First-principles data

Formula, Space group, Method, Remark, Bulk over shear modulus, Longitudinal sound speed [km/s], Transverse sound speed [km/s], Mean sound speed [km/s], Debye temperature [K], Minimum lattice thermal conductivity [W/(m K)]
Ir4Zn2SnGe, P4/mmm, r2SCAN, "metallic, and in good metals electrons carry most of the heat", 2.96, 4.63, 2.23, 2.51, 306, 0.85
tetragonal Sn₃GaRh₄Ca₂, P4̄m2, r2SCAN, "metallic, and in good metals electrons carry most of the heat", 4.38, 4.33, 1.81, 2.05, 223, 0.59
Sc3TeSe2, Immm, r2SCAN, "metallic, and in good metals electrons carry most of the heat", 1.99, 5.00, 2.74, 3.06, 324, 0.74
hexagonal Zn₃PdY₃Ge₂, P6̄2m, r2SCAN, "metallic, and in good metals electrons carry most of the heat", 1.82, 4.82, 2.71, 3.02, 333, 0.78
rhombohedral Bi₃Ni₂, R3̄c, r2SCAN, "metallic, and in good metals electrons carry most of the heat", 2.39, 3.41, 1.77, 1.98, 210, 0.49
cubic Ga₂In₆PdO₈, Fm3̄m, r2SCAN, -, 2.38, 5.55, 2.88, 3.22, 391, 1.0
monoclinic Ga₂Pt₄Nb₃, C2/m, r2SCAN, "metallic, and in good metals electrons carry most of the heat", 2.68, 4.90, 2.45, 2.75, 327, 0.87
rhombohedral Bi₃Au₈Ca, R3m, r2SCAN, "metallic, and in good metals electrons carry most of the heat", 4.31, 3.02, 1.27, 1.44, 154, 0.40
orthorhombic Rh₆CrMg₅, Immm, r2SCAN, "metallic, and in good metals electrons carry most of the heat", 1.91, 5.56, 3.09, 3.44, 420, 1.1
MgZr3As4, Cmmm, r2SCAN, "metallic, and in good metals electrons carry most of the heat", 1.74, 5.58, 3.19, 3.54, 385, 0.89
orthorhombic FeMn₃P₂, Pmc2₁, r2SCAN, "metallic, and in good metals electrons carry most of the heat", 1.71, 6.13, 3.51, 3.90, 506, 1.4
CuVP2S6, P1, r²SCAN+rVV10, -, 1.68, 4.61, 2.66, 2.95, 324, 0.75
orthorhombic Ti₄Bi₄CaO₁₅, Cmc2₁, r2SCAN, -, 1.58, 4.88, 2.86, 3.17, 406, 1.1
orthorhombic Al₅As₃Se₃, Pmm2, r2SCAN, -, 1.73, 4.99, 2.85, 3.17, 326, 0.71
jervisite (ScNaSi₂O₆), -, r2SCAN, -, 1.74, 7.85, 4.48, 4.98, 659, 1.8
orthorhombic GaScBa₂Se₅, Cmc2₁, r²SCAN+rVV10, -, 1.88, 3.76, 2.10, 2.34, 229, 0.48
triclinic Fe₇Ba₂O₁₈, P1̄, r²SCAN+U, -, 1.92, 6.25, 3.46, 3.86, 516, 1.5
Y6CoZn5, Immm, r2SCAN, "metallic, and in good metals electrons carry most of the heat", 1.69, 4.52, 2.60, 2.88, 306, 0.69
Tutton salt Cs₂Ni(SO₄)₂·6H₂O, -, r²SCAN+U, -, 2.88, 3.78, 1.84, 2.07, 273, 0.81
triclinic GeB₂O₅, P1, r²SCAN+rVV10, -, 1.47, 4.32, 2.58, 2.86, 366, 0.97
Sn2BiSb, R-3m, r²SCAN+rVV10, "metallic, and in good metals electrons carry most of the heat", 2.09, 3.45, 1.86, 2.08, 200, 0.42
Nb2Be17, R-3m, r2SCAN, "metallic, and in good metals electrons carry most of the heat", 0.89, 10.3, 6.93, 7.57, 1090, 3.1
hexagonal Cu₉Mg₂Yb, P6₃/mmc, r2SCAN, "metallic, and in good metals electrons carry most of the heat", 2.22, 4.74, 2.51, 2.81, 345, 0.93
tetragonal CuLa₂N₂F₂, I4/mmm, r2SCAN, "metallic, and in good metals electrons carry most of the heat", 2.09, 5.66, 3.06, 3.41, 413, 1.1
tetragonal PdNi₂FeN, P4/mmm, r2SCAN, "metallic, and in good metals electrons carry most of the heat", 2.63, 6.02, 3.02, 3.39, 454, 1.4
orthorhombic AlY₃S₆, Cmc2₁, r2SCAN, -, 2.14, 5.67, 3.04, 3.40, 356, 0.81
RbErO2, R-3m, r2SCAN, -, 1.67, 4.85, 2.79, 3.10, 362, 0.89
trigonal RbGeIO₆, P312, r2SCAN, -, 2.00, 4.82, 2.64, 2.95, 350, 0.90
Mn2Ni9Sb, P4/mmm, r2SCAN, "metallic, and in good metals electrons carry most of the heat", 2.02, 5.82, 3.18, 3.54, 465, 1.3
hexagonal GaCa₃N₃, P6₃/m, r2SCAN, -, 1.54, 6.89, 4.07, 4.51, 533, 1.3
monoclinic Ti₈ON₃, C2/m, r2SCAN, "metallic, and in good metals electrons carry most of the heat", 2.30, 7.79, 4.08, 4.57, 590, 1.7
ZrZn7, P4/mmm, r2SCAN, "metallic, and in good metals electrons carry most of the heat", 2.76, 4.44, 2.19, 2.46, 296, 0.80